Relaxed structures from a DFT study of interstitial C next to interstitial C in SiC (P63mc)

They can include metastable forms and reference structures, such as a clean host or a free molecule. Learned potentials proposed many of the starting structures, and made any amorphous part.

A periodic cell (C202Si200, charge +2), relaxed in r2SCAN:
402
Lattice="15.3893 0 0 -7.6947 13.3275 0 0 0 20.1545" pbc="T T T"
C 4.437 2.667 1.848
C 8.029 2.859 1.78
C -1.628 13.171 1.848
C 9.224 0.021 1.896
C 12.306 0.003 1.89
C -1.528 2.677 1.878
C 1.469 2.675 1.875
C 10.874 2.699 1.865
C -3.047 5.349 1.879
C 0.009 5.34 1.884
C 3.084 5.324 1.893
C 6.169 5.313 1.896
C 9.313 5.403 1.865
C -4.602 8.001 1.878
C -1.527 8 1.884
C 1.543 7.999 1.889
C 4.616 7.992 1.888
C 7.694 7.991 1.89
C -3.105 10.598 1.875
C 9.22 10.649 1.891
C -0.004 10.671 1.893
C 3.073 10.664 1.888
C 6.146 10.657 1.889
C -4.647 13.31 1.903
C 7.676 13.323 1.891
Si 5.524 1.413 2.519
Si -0.034 1.773 2.521
Si 2.917 1.766 2.533
Si 9.428 1.776 2.508
Si 12.363 1.78 2.515
Si 1.529 4.447 2.521
Si 4.61 4.43 2.531
Si -1.522 4.451 2.517
Si 10.825 4.473 2.515
Si 7.79 4.613 2.508
Si -3.063 7.119 2.517
Si 0.006 7.112 2.518
Si 3.077 7.106 2.52
Si 6.15 7.112 2.523
Si 9.262 7.152 2.515
Si -4.637 9.746 2.521
Si -1.54 9.763 2.521
Si 1.536 9.774 2.52
Si 4.61 9.77 2.521
Si 7.679 9.767 2.521
Si -3.169 12.306 2.533
Si -6.196 12.416 2.529
Si -0.014 12.44 2.531
Si 3.079 12.432 2.523
Si 6.142 12.429 2.521
C 7.11 2.328 2.618
C 6.78 2.138 3.851
C 5.662 1.492 4.405
C -0.036 1.767 4.416
C 2.947 1.753 4.425
C 9.361 1.797 4.403
C 12.345 1.775 4.411
C -1.527 4.446 4.415
C 1.534 4.437 4.418
C 4.624 4.402 4.423
C 7.775 4.543 4.403
C 10.807 4.463 4.415
C -3.07 7.117 4.415
C 0.003 7.11 4.415
C 3.077 7.1 4.416
C 6.15 7.097 4.415
C 9.248 7.139 4.411
C -4.643 9.748 4.416
C -1.547 9.773 4.418
C 1.531 9.777 4.416
C 4.606 9.767 4.416
C 7.675 9.762 4.416
C -3.164 12.339 4.425
C -6.198 12.415 4.42
C 3.065 12.44 4.415
C 6.136 12.428 4.416
C -0.032 12.467 4.423
Si 9.234 0.005 5.047
Si -1.534 2.672 5.049
Si -3.048 5.348 5.045
Si 0.003 5.338 5.045
Si 3.07 5.329 5.045
Si 6.16 5.329 5.047
Si -4.609 7.998 5.049
Si -1.532 7.996 5.045
Si 1.537 7.996 5.043
Si 4.611 7.993 5.043
Si 7.689 7.995 5.043
Si 9.211 10.642 5.046
Si -0.007 10.657 5.045
Si 3.072 10.659 5.043
Si 6.142 10.654 5.043
Si 4.612 13.324 5.043
Si 7.665 13.319 5.046
Si 1.464 2.666 5.059
Si 4.418 2.663 5.106
Si 10.87 2.693 5.055
Si 8.022 2.855 5.096
Si 9.306 5.402 5.055
Si -3.115 10.598 5.059
Si -1.641 13.158 5.106
Si -4.679 13.292 5.054
C 9.23 0.004 6.924
C 12.305 0 6.928
C -1.541 2.668 6.935
C 1.519 2.665 6.942
C 7.694 2.666 6.894
C 10.787 2.674 6.934
C -3.07 5.336 6.933
C 0.001 5.332 6.932
C 3.075 5.326 6.931
C 6.157 5.326 6.924
C 9.248 5.34 6.934
C -4.616 7.994 6.935
C -1.538 7.997 6.932
C 1.539 7.997 6.929
C 4.614 7.993 6.928
C 7.692 7.991 6.928
C -3.088 10.646 6.942
C -0.006 10.663 6.931
C 3.073 10.662 6.928
C 6.148 10.658 6.929
C 9.223 10.653 6.932
C -4.637 13.316 6.935
C 7.682 13.323 6.932
C 4.583 2.658 6.956
C -1.563 13.302 6.956
Si 7.689 0.871 7.547
Si 6.137 3.558 7.547
Si 1.521 0.885 7.57
Si 4.589 0.873 7.58
Si 10.775 0.889 7.564
Si 13.844 0.889 7.566
Si -0.009 3.559 7.575
Si 3.05 3.56 7.587
Si 9.262 3.571 7.577
Si 12.324 3.563 7.576
Si -1.533 6.223 7.568
Si 1.537 6.222 7.565
Si 4.612 6.22 7.563
Si 7.696 6.222 7.564
Si 10.787 6.226 7.576
Si -3.079 8.875 7.575
Si 0.001 8.882 7.565
Si 3.076 8.884 7.563
Si 6.152 8.883 7.563
Si 9.23 8.88 7.566
Si -4.63 11.537 7.57
Si -1.548 11.524 7.587
Si 1.536 11.547 7.563
Si 4.612 11.549 7.563
Si 7.685 11.545 7.565
C 7.687 0.889 9.439
C 6.152 3.547 9.439
C 1.532 0.887 9.46
C 4.607 0.883 9.463
C 10.769 0.889 9.453
C 13.845 0.889 9.457
C -0.005 3.556 9.463
C 3.068 3.555 9.468
C 9.23 3.552 9.455
C 12.311 3.557 9.462
C -1.537 6.221 9.459
C 1.539 6.22 9.457
C 4.616 6.216 9.453
C 7.693 6.217 9.453
C 10.774 6.219 9.462
C -3.079 8.88 9.463
C 0 8.885 9.457
C 3.077 8.885 9.455
C 6.153 8.883 9.455
C 9.231 8.881 9.457
C -4.622 11.546 9.46
C -1.544 11.542 9.468
C 7.69 11.548 9.456
C 1.535 11.552 9.453
C 4.613 11.55 9.455
Si 9.23 0 10.076
Si 1.531 2.663 10.089
Si 4.61 2.663 10.081
Si 7.688 2.662 10.076
Si 10.775 2.663 10.082
Si 13.849 2.665 10.086
Si -3.075 5.333 10.087
Si 0 5.333 10.085
Si 3.075 5.333 10.086
Si 6.154 5.328 10.076
Si 9.233 5.335 10.082
Si -1.538 7.996 10.085
Si 1.539 7.997 10.082
Si 4.615 7.996 10.08
Si 7.691 7.996 10.081
Si 10.771 7.996 10.086
Si -3.084 10.656 10.089
Si 0 10.659 10.086
Si 3.076 10.662 10.08
Si 6.152 10.66 10.081
Si 9.227 10.659 10.083
Si -4.627 13.322 10.087
Si -1.545 13.324 10.081
Si 4.614 13.326 10.081
Si 7.688 13.324 10.083
C 6.155 0 11.966
C 9.23 0.001 11.963
C 12.309 -0.001 11.966
C -1.54 2.665 11.97
C 1.537 2.664 11.972
C 4.616 2.665 11.966
C 7.693 2.665 11.962
C 10.771 2.666 11.966
C -3.076 5.332 11.97
C 0.001 5.332 11.97
C 3.078 5.332 11.97
C 6.155 5.328 11.963
C 9.233 5.33 11.966
C -4.618 7.997 11.97
C -1.538 7.997 11.97
C 1.539 7.997 11.968
C 4.616 7.995 11.967
C 7.692 7.995 11.966
C -3.08 10.661 11.972
C 0 10.662 11.97
C 3.076 10.662 11.967
C 6.153 10.661 11.968
C 9.23 10.66 11.969
C -4.62 13.326 11.971
C 7.691 13.326 11.969
Si -0.002 1.775 12.599
Si 3.076 1.776 12.598
Si 6.155 1.777 12.596
Si 9.232 1.777 12.594
Si 12.312 1.776 12.596
Si -1.537 4.443 12.598
Si 1.539 4.443 12.599
Si 4.616 4.442 12.597
Si 7.694 4.442 12.594
Si 10.774 4.444 12.595
Si -3.077 7.11 12.598
Si 0.001 7.109 12.599
Si 3.077 7.109 12.599
Si 6.154 7.107 12.596
Si 9.232 7.11 12.596
Si -4.62 9.774 12.599
Si -1.539 9.774 12.599
Si 1.539 9.773 12.599
Si 4.615 9.773 12.598
Si 7.692 9.773 12.598
Si -6.16 12.437 12.599
Si -3.08 12.439 12.598
Si -0.001 12.439 12.597
Si 3.076 12.439 12.596
Si 6.153 12.437 12.598
C 0.001 1.775 14.492
C 3.079 1.777 14.494
C 6.157 1.778 14.493
C 9.234 1.778 14.491
C 12.314 1.776 14.488
C -1.536 4.443 14.491
C 1.541 4.443 14.493
C 4.618 4.443 14.493
C 7.696 4.443 14.491
C 10.775 4.444 14.488
C -3.076 7.111 14.491
C 0.002 7.11 14.492
C 3.079 7.109 14.493
C 6.156 7.107 14.493
C 9.234 7.111 14.488
C -4.618 9.776 14.492
C -1.538 9.776 14.493
C 1.54 9.774 14.493
C 4.616 9.773 14.494
C 7.693 9.773 14.493
C -6.157 12.438 14.494
C -3.077 12.441 14.494
C 0 12.441 14.493
C 3.076 12.44 14.493
C 6.154 12.438 14.493
Si 3.076 -0.001 15.112
Si 6.157 0.001 15.112
Si 9.234 0.002 15.112
Si 12.312 0 15.112
Si 15.388 -0.001 15.114
Si -1.536 2.665 15.109
Si 1.539 2.665 15.111
Si 4.618 2.667 15.112
Si 7.697 2.667 15.11
Si 10.778 2.666 15.104
Si -3.073 5.334 15.107
Si 0.003 5.333 15.112
Si 3.079 5.333 15.112
Si 6.157 5.331 15.112
Si 9.237 5.336 15.104
Si -4.616 7.999 15.109
Si -1.536 7.998 15.112
Si 1.54 7.998 15.114
Si 4.617 7.997 15.115
Si 7.695 7.997 15.112
Si -3.079 10.663 15.111
Si 0.002 10.662 15.112
Si 3.078 10.663 15.115
Si 6.155 10.662 15.115
Si 9.232 10.662 15.114
C -0.001 -0.001 17.005
C 3.075 -0.001 17.004
C 6.157 0.001 17.008
C 9.234 0.004 17.008
C 12.312 0.001 17.004
C -1.534 2.666 16.998
C 1.539 2.664 17.001
C 4.618 2.666 17.008
C 7.702 2.67 17.009
C 10.784 2.667 16.992
C -3.07 5.336 16.995
C 0.005 5.334 17.001
C 3.081 5.334 17.003
C 6.159 5.33 17.008
C 9.241 5.341 16.992
C -4.614 8.002 16.998
C -1.534 8 17.001
C 1.542 7.999 17.005
C 4.619 7.996 17.006
C 7.696 7.997 17.004
C -6.157 10.662 17.005
C -3.079 10.663 17.001
C 0.004 10.664 17.003
C 3.078 10.664 17.006
C 6.155 10.662 17.006
Si 1.536 0.888 17.63
Si 4.611 0.885 17.622
Si 7.696 0.89 17.627
Si 10.777 0.892 17.627
Si 13.851 0.89 17.63
Si 0.001 3.558 17.624
Si 3.072 3.558 17.622
Si 6.157 3.555 17.627
Si 9.257 3.568 17.602
Si 12.324 3.561 17.618
Si -1.531 6.224 17.626
Si 1.543 6.223 17.631
Si 4.619 6.221 17.633
Si 7.7 6.222 17.627
Si 10.784 6.227 17.618
Si -3.074 8.885 17.624
Si 0.004 8.887 17.631
Si 3.08 8.887 17.633
Si 6.157 8.886 17.633
Si 9.235 8.885 17.63
Si -4.619 11.548 17.63
Si -1.538 11.544 17.622
Si 1.541 11.552 17.633
Si 4.618 11.552 17.633
Si 7.693 11.55 17.633
C 1.532 0.888 19.532
C 4.604 0.882 19.525
C 10.775 0.898 19.53
C 13.849 0.892 19.529
C 0.001 3.562 19.519
C 3.067 3.559 19.518
C 9.279 3.581 19.49
C 12.333 3.568 19.513
C -1.525 6.228 19.523
C 1.547 6.223 19.53
C 4.623 6.216 19.535
C 7.704 6.218 19.53
C 10.795 6.232 19.513
C -3.071 8.882 19.519
C 0.007 8.89 19.53
C 3.081 8.887 19.531
C 6.158 8.884 19.531
C 9.236 8.883 19.529
C -4.621 11.546 19.532
C -1.541 11.539 19.518
C 7.692 11.549 19.532
C 1.539 11.559 19.535
C 4.616 11.553 19.531
C 7.691 0.897 19.551
C 6.161 3.547 19.551
Si 9.24 0.006 20.149
Si 12.314 0.002 20.15
Si -1.53 2.672 20.142
Si 1.523 2.668 20.138
Si 4.588 2.66 20.112
Si 7.754 2.7 20.055
Si 10.811 2.68 20.125
Si -3.058 5.343 20.14
Si 0.007 5.337 20.146
Si 6.164 5.334 20.149
Si 9.265 5.358 20.125
Si -4.607 8.002 20.142
Si -1.53 8.001 20.146
Si 7.697 7.998 20.15
Si -3.084 10.647 20.138
Si -4.634 13.318 20.148
Si -1.559 13.306 20.112
Si 3.08 5.333 20.151
Si 1.544 8 20.152
Si 4.619 7.997 20.151
Si 0.002 10.663 20.151
Si 3.079 10.664 20.151
Si 6.153 10.661 20.152
Si 9.227 10.657 20.152
Si 7.686 13.325 20.152

A periodic cell (C202Si200, charge +1, net moment 1 μB), relaxed in r2SCAN:
402
Lattice="15.3893 0 0 -7.6947 13.3275 0 0 0 20.1545" pbc="T T T"
Si 9.233 0.009 0.004
Si 12.309 0.003 -0.001
Si 6.163 5.327 0.004
Si 1.542 7.999 -0.002
Si 4.618 7.995 -0.001
Si 7.695 7.994 -0.001
Si 3.076 10.665 -0.001
Si 6.15 10.66 -0.001
Si 9.225 10.654 -0.001
Si 7.683 13.325 -0.001
C 4.408 2.658 1.832
C 8.029 2.859 1.815
C -1.65 13.152 1.832
C 9.219 0.028 1.9
C 12.303 0.003 1.891
C -1.529 2.677 1.878
C 1.461 2.672 1.873
C 10.879 2.697 1.869
C 0.009 5.34 1.884
C 3.084 5.321 1.892
C 6.173 5.305 1.9
C -3.046 5.35 1.879
C 9.313 5.408 1.869
C -4.603 8.001 1.878
C -1.527 8.001 1.884
C 1.543 7.999 1.889
C 4.616 7.99 1.889
C 7.693 7.989 1.891
C -3.112 10.592 1.873
C 9.216 10.645 1.891
C -0.006 10.673 1.892
C 3.071 10.666 1.889
C 6.143 10.656 1.889
C -4.658 13.304 1.9
C 7.671 13.322 1.891
Si 5.54 1.422 2.494
Si -0.037 1.774 2.52
Si 2.915 1.764 2.528
Si 9.41 1.799 2.518
Si 12.36 1.783 2.517
Si 1.53 4.444 2.519
Si 4.614 4.412 2.526
Si -1.522 4.45 2.517
Si 10.823 4.472 2.516
Si 7.802 4.585 2.518
Si -3.063 7.119 2.517
Si 0.006 7.112 2.518
Si 3.077 7.102 2.519
Si 6.151 7.102 2.523
Si 9.263 7.148 2.517
Si -4.639 9.744 2.52
Si -1.543 9.766 2.519
Si 1.533 9.777 2.519
Si 4.608 9.769 2.521
Si 7.676 9.764 2.521
Si -3.172 12.306 2.528
Si -6.199 12.414 2.527
Si 3.069 12.439 2.523
Si 6.138 12.429 2.521
Si -0.029 12.453 2.526
C 7.063 2.301 2.638
C 6.817 2.159 3.934
C 5.633 1.476 4.355
C -0.037 1.767 4.417
C 2.934 1.751 4.422
C 9.387 1.803 4.414
C 12.355 1.777 4.414
C -1.524 4.447 4.416
C 1.535 4.437 4.417
C 4.627 4.396 4.42
C 10.812 4.466 4.417
C 7.793 4.564 4.414
C -3.067 7.119 4.416
C 0.004 7.111 4.415
C 3.078 7.099 4.415
C 6.15 7.097 4.416
C 9.255 7.146 4.414
C -4.644 9.748 4.417
C -1.547 9.774 4.417
C 1.53 9.779 4.415
C 4.604 9.767 4.416
C 7.674 9.762 4.416
C -3.173 12.328 4.422
C -6.202 12.413 4.418
C 3.065 12.441 4.416
C 6.135 12.428 4.416
C -0.036 12.472 4.42
Si 9.233 0.018 5.041
Si 12.306 0 5.041
Si -1.531 2.672 5.048
Si -3.047 5.349 5.044
Si 0.006 5.338 5.043
Si 3.077 5.323 5.04
Si 6.171 5.322 5.041
Si -4.608 8.001 5.048
Si -1.53 7.999 5.043
Si 1.539 7.997 5.04
Si 4.613 7.991 5.04
Si 7.691 7.993 5.041
Si 9.21 10.641 5.044
Si -0.008 10.667 5.04
Si 3.071 10.662 5.04
Si 6.141 10.654 5.042
Si -4.679 13.292 5.046
Si 7.665 13.319 5.044
Si 4.428 2.642 5.086
Si 1.464 2.664 5.057
Si 10.875 2.692 5.056
Si 8.017 2.852 5.097
Si 9.307 5.407 5.056
Si -3.117 10.599 5.057
Si -1.654 13.177 5.086
C 9.231 0.007 6.923
C 12.306 0.002 6.929
C -1.538 2.67 6.937
C 1.52 2.666 6.942
C 4.587 2.657 6.948
C 7.71 2.675 6.915
C 10.793 2.678 6.94
C -3.066 5.339 6.935
C 0.004 5.334 6.932
C 3.078 5.327 6.929
C 6.16 5.326 6.923
C 9.254 5.344 6.94
C -4.613 7.996 6.937
C -1.535 7.999 6.932
C 1.54 7.998 6.928
C 4.615 7.993 6.928
C 7.693 7.992 6.929
C -3.087 10.647 6.942
C -0.004 10.665 6.929
C 3.074 10.663 6.928
C 6.148 10.658 6.929
C 9.224 10.654 6.931
C -4.636 13.317 6.932
C -1.561 13.307 6.948
C 7.682 13.324 6.931
Si 7.689 0.88 7.543
Si 6.145 3.555 7.543
Si 1.523 0.886 7.567
Si 4.594 0.876 7.572
Si 10.775 0.894 7.562
Si 13.845 0.891 7.564
Si -0.006 3.56 7.574
Si 3.057 3.557 7.58
Si 9.262 3.571 7.582
Si 12.326 3.565 7.576
Si -1.53 6.225 7.567
Si 1.54 6.222 7.562
Si 4.616 6.218 7.559
Si 7.7 6.22 7.562
Si 10.789 6.228 7.576
Si -3.077 8.878 7.574
Si 0.003 8.886 7.562
Si 3.078 8.886 7.56
Si 6.153 8.882 7.561
Si 9.232 8.88 7.564
Si -4.628 11.539 7.567
Si -1.547 11.532 7.58
Si 7.686 11.546 7.562
Si 1.536 11.552 7.559
Si 4.612 11.551 7.561
C 7.688 0.89 9.44
C 6.153 3.548 9.44
C 1.533 0.887 9.459
C 4.608 0.884 9.46
C 10.77 0.891 9.454
C 13.846 0.89 9.458
C -0.003 3.557 9.464
C 3.07 3.555 9.465
C 9.236 3.556 9.462
C 12.314 3.559 9.465
C -1.535 6.222 9.46
C 1.54 6.221 9.456
C 4.617 6.217 9.453
C 7.695 6.217 9.454
C 10.777 6.221 9.465
C -3.077 8.882 9.464
C 0.001 8.887 9.456
C 3.078 8.886 9.454
C 6.155 8.883 9.454
C 9.232 8.882 9.458
C -4.622 11.547 9.459
C -1.543 11.544 9.465
C 7.69 11.549 9.456
C 1.536 11.553 9.453
C 4.614 11.551 9.454
Si 9.23 0.002 10.074
Si 12.309 0 10.08
Si -1.539 2.666 10.085
Si 1.533 2.664 10.086
Si 4.612 2.663 10.078
Si 7.691 2.664 10.074
Si 10.776 2.666 10.084
Si -3.073 5.335 10.087
Si 0.002 5.334 10.084
Si 3.077 5.333 10.083
Si 6.155 5.328 10.074
Si 9.235 5.335 10.084
Si -4.617 7.997 10.085
Si -1.536 7.998 10.084
Si 1.54 7.998 10.079
Si 4.616 7.996 10.078
Si 7.693 7.995 10.08
Si -3.082 10.659 10.086
Si 0 10.661 10.083
Si 3.076 10.663 10.078
Si 6.152 10.661 10.079
Si 9.228 10.659 10.081
Si -4.625 13.323 10.084
Si -1.544 13.326 10.078
Si 7.689 13.325 10.081
C 3.074 -0.001 11.97
C 6.155 0.001 11.966
C 9.23 0.002 11.963
C 12.309 0 11.967
C -1.539 2.665 11.97
C 1.537 2.664 11.971
C 4.616 2.665 11.966
C 7.693 2.665 11.962
C 10.772 2.666 11.969
C -3.076 5.333 11.971
C 0.002 5.333 11.969
C 3.078 5.332 11.969
C 6.155 5.328 11.963
C 9.233 5.332 11.969
C -4.618 7.998 11.97
C -1.537 7.998 11.969
C 1.539 7.998 11.967
C 4.616 7.996 11.966
C 7.693 7.995 11.967
C -3.08 10.662 11.971
C 0 10.663 11.969
C 3.076 10.663 11.966
C 6.153 10.661 11.967
C 9.23 10.661 11.968
C 7.691 13.326 11.968
Si -0.001 1.775 12.599
Si 3.077 1.776 12.598
Si 6.155 1.777 12.596
Si 9.232 1.778 12.596
Si 12.312 1.776 12.597
Si -1.537 4.443 12.599
Si 1.539 4.443 12.598
Si 4.617 4.442 12.597
Si 7.694 4.442 12.596
Si 10.774 4.444 12.597
Si -3.077 7.111 12.599
Si 0.002 7.11 12.598
Si 3.078 7.109 12.598
Si 6.154 7.106 12.597
Si 9.232 7.11 12.597
Si -4.62 9.774 12.599
Si -1.539 9.775 12.598
Si 1.539 9.774 12.598
Si 4.615 9.773 12.598
Si 7.691 9.773 12.598
Si -6.16 12.437 12.598
Si -3.08 12.44 12.598
Si -0.001 12.44 12.597
Si 3.075 12.44 12.597
Si 6.153 12.438 12.598
C 0 1.775 14.491
C 3.079 1.777 14.493
C 6.157 1.778 14.493
C 9.233 1.779 14.492
C 12.313 1.776 14.49
C -1.536 4.443 14.491
C 1.54 4.442 14.492
C 4.618 4.442 14.492
C 7.695 4.442 14.492
C 10.774 4.444 14.49
C -3.077 7.111 14.491
C 0.002 7.11 14.492
C 3.078 7.109 14.492
C 6.155 7.106 14.493
C 9.233 7.111 14.49
C -4.619 9.775 14.491
C -1.539 9.776 14.492
C 1.539 9.774 14.492
C 4.615 9.773 14.494
C 7.692 9.773 14.493
C -6.159 12.438 14.493
C -3.078 12.441 14.493
C 0 12.441 14.492
C 3.075 12.44 14.493
C 6.153 12.438 14.493
Si 3.075 -0.001 15.112
Si 6.156 0.001 15.114
Si 9.232 0.002 15.116
Si 12.31 0 15.114
Si 15.387 -0.001 15.115
Si -1.538 2.665 15.11
Si 1.538 2.664 15.111
Si 4.617 2.666 15.114
Si 7.695 2.667 15.115
Si 10.776 2.666 15.108
Si -3.074 5.334 15.109
Si 0.002 5.333 15.112
Si 3.079 5.333 15.112
Si 6.156 5.329 15.116
Si 9.235 5.335 15.108
Si -4.617 7.999 15.11
Si -1.537 7.999 15.112
Si 1.54 7.998 15.115
Si 4.616 7.996 15.116
Si 7.694 7.996 15.114
Si -3.08 10.663 15.111
Si 0.002 10.663 15.112
Si 3.077 10.663 15.116
Si 6.153 10.661 15.116
Si 9.231 10.661 15.115
C 6.155 0 17.007
C 9.231 0.004 17.01
C 12.31 0.001 17.005
C -1.536 2.665 16.998
C 1.536 2.664 16.998
C 4.616 2.666 17.007
C 7.699 2.669 17.011
C 10.781 2.667 16.995
C -3.071 5.336 16.996
C 0.004 5.334 17
C 3.08 5.334 17
C 6.158 5.328 17.01
C 9.239 5.339 16.995
C -4.616 8 16.998
C -1.535 8 17
C 1.541 7.999 17.004
C 4.617 7.995 17.007
C 7.694 7.995 17.005
C -3.082 10.661 16.998
C 0.003 10.663 17
C 3.077 10.664 17.007
C 6.153 10.661 17.006
C 9.23 10.661 17.005
C -4.623 13.325 17.002
C 7.691 13.326 17.005
Si 1.534 0.887 17.631
Si 4.608 0.884 17.624
Si 7.693 0.891 17.638
Si 10.773 0.893 17.632
Si 13.848 0.89 17.632
Si -0.001 3.558 17.625
Si 3.069 3.558 17.621
Si 6.156 3.552 17.638
Si 9.252 3.565 17.614
Si 12.32 3.56 17.621
Si -1.533 6.224 17.627
Si 1.542 6.222 17.632
Si 4.619 6.218 17.636
Si 7.698 6.219 17.632
Si 10.782 6.225 17.621
Si -3.076 8.884 17.625
Si 0.003 8.887 17.632
Si 3.079 8.886 17.635
Si 6.156 8.884 17.635
Si 9.233 8.884 17.632
Si -4.621 11.547 17.631
Si -1.54 11.542 17.621
Si 7.691 11.549 17.635
Si 1.538 11.554 17.636
Si 4.615 11.552 17.635
C 1.528 0.887 19.531
C 4.598 0.878 19.521
C 10.772 0.898 19.532
C 13.846 0.892 19.529
C -0.003 3.562 19.517
C 3.059 3.56 19.51
C 9.273 3.577 19.499
C 12.33 3.567 19.514
C -1.527 6.227 19.522
C 1.545 6.223 19.53
C 4.622 6.214 19.536
C 7.702 6.215 19.532
C 10.793 6.23 19.514
C -3.073 8.88 19.517
C 0.006 8.89 19.53
C 3.08 8.887 19.532
C 6.156 8.882 19.532
C 9.234 8.88 19.529
C -4.624 11.543 19.531
C -1.544 11.532 19.51
C 7.689 11.548 19.532
C 1.536 11.559 19.536
C 4.614 11.553 19.532
C 7.684 0.895 19.556
C 6.156 3.542 19.556
Si -1.533 2.672 20.144
Si 1.519 2.668 20.139
Si 4.577 2.658 20.115
Si 7.749 2.698 20.104
Si 10.806 2.68 20.135
Si -3.06 5.342 20.142
Si 0.006 5.336 20.147
Si 9.263 5.354 20.135
Si -4.609 7.999 20.144
Si -1.532 8 20.147
Si -3.086 10.645 20.139
Si -1.565 13.298 20.115
Si 3.078 5.33 20.152
Si -0.001 10.664 20.152
Si -4.637 13.317 20.15
